First-principles data

| Compound | System | Method | Remark | ³⁵Cl quadrupole coupling constant [MHz] | ∫(ρ↑ − ρ↓) dV over the atom's Voronoi cell [electrons] |
|---|---|---|---|---|---|
| monoclinic zirconia | oxygen-site chlorine complexed with oxygen-site fluorine (ClO–FO), charge -1, spin 1/2, on the O site with 3 Zr at a mean 2.09 Å and the O site with 3 Zr at a mean 2.09 Å, about C1 symmetry, nucleus: Cl with 4 Zr at 2.41 to 3.04 Å, 1 F at 2.64 Å and 3 O at 2.64 to 2.76 Å, part of the defect, 2.49 Å from the atom with the most spin | PBEsol on HSE06 geometries | this charge is never the stable one | 8.25 | 0.012 |